Q: What does r2SCAN meta-GGA give for Cr3Si-type OsNb3?
A: The bulk modulus is 237 GPa.

Task: estimate the r2SCAN meta-GGA result for AgSc3 (Immm).
Answer: bulk modulus 66 GPa

Task: estimate the r2SCAN meta-GGA result for BiAuNb (I4/mmm).
Answer: bulk modulus 86 GPa

Task: estimate the r2SCAN meta-GGA result for BiAlPd6 (P4/mmm).
Answer: bulk modulus 160 GPa

Q: What does r2SCAN meta-GGA give for V12Au3Al (Pmmm)?
A: The bulk modulus is 148 GPa.

Q: What does r²SCAN+rVV10 give for CdTlCl3 (Pnma)?
A: The bulk modulus is 30 GPa.

Q: What does r2SCAN meta-GGA give for NbMnNi6 (P4/mmm)?
A: The bulk modulus is 204 GPa.

Q: What does r2SCAN meta-GGA give for Al2CuLa8 (C2/m)?
A: The bulk modulus is 36 GPa.

Q: What does r2SCAN meta-GGA give for Sn2AlLa (P4/mmm)?
A: The bulk modulus is 61 GPa.

Task: estimate the r2SCAN meta-GGA result for SnScAgS3 (Cmcm).
Answer: bulk modulus 46 GPa

Q: What does r2SCAN meta-GGA give for In2Zn2YLa (P-3m1)?
A: The bulk modulus is 65 GPa.

Q: What does r2SCAN meta-GGA give for ZnCuPd2Sc4 (R-3m)?
A: The bulk modulus is 105 GPa.

Q: What does r²SCAN+rVV10 give for Sc2YTe4 (C2/m)?
A: The bulk modulus is 48 GPa.

Task: estimate the r²SCAN+rVV10 result for NiBa2P2 (C2/m).
Answer: bulk modulus 57 GPa

Q: What does r2SCAN meta-GGA give for Mo2V7 (C2/m)?
A: The bulk modulus is 198 GPa.

Q: What does r2SCAN meta-GGA give for Pd2Mg3Sr4 (C2/m)?
A: The bulk modulus is 25 GPa.

Q: What does r2SCAN meta-GGA give for Ir3Rh2La2B4 (Fmmm)?
A: The bulk modulus is 208 GPa.

Task: estimate the r2SCAN meta-GGA result for Ga5Pt3Si (C2/c).
Answer: bulk modulus 140 GPa

Task: estimate the r²SCAN+rVV10 result for CePtBi (F-43m).
Answer: bulk modulus 91 GPa

Task: estimate the r2SCAN meta-GGA result for AlGa2RhSc3Ge2 (Amm2).
Answer: bulk modulus 112 GPa

Q: What does r2SCAN meta-GGA give for Tl2BaMo2O8 (R-3m)?
A: The bulk modulus is 42 GPa.

Task: estimate the r2SCAN meta-GGA result for Pd5Fe3 (P4/mmm).
Answer: bulk modulus 178 GPa

Q: What does r²SCAN+rVV10 give for InSiTe3 (P-31m)?
A: The bulk modulus is 27 GPa.

Task: estimate the r2SCAN meta-GGA result for SnIn2Pd3Y3 (Amm2).
Answer: bulk modulus 98 GPa

Task: estimate the r2SCAN meta-GGA result for NdB6 (Pm-3m).
Answer: bulk modulus 182 GPa
In experiments on it, the bulk modulus is 205 GPa (single crystal, 200 K, ultrasonic).

Task: estimate the r2SCAN meta-GGA result for Ti5MnCo6 (Cmmm).
Answer: bulk modulus 163 GPa

Q: What does r2SCAN meta-GGA give for GaFeDy3Se7 (P63)?
A: The bulk modulus is 57 GPa.

Q: What does r2SCAN meta-GGA give for Sn2GaCa6 (P-62m)?
A: The bulk modulus is 35 GPa.

Q: What does r2SCAN meta-GGA give for LaMgAgSi2 (I-4m2)?
A: The bulk modulus is 81 GPa.

Q: What does r²SCAN+rVV10 give for Al2BaSe4 (Cccm)?
A: The bulk modulus is 33 GPa.

Task: estimate the r2SCAN meta-GGA result for IrLaF7 (P21/c).
Answer: bulk modulus 38 GPa

Task: estimate the r2SCAN meta-GGA result for AlTaGe (F222).
Answer: bulk modulus 158 GPa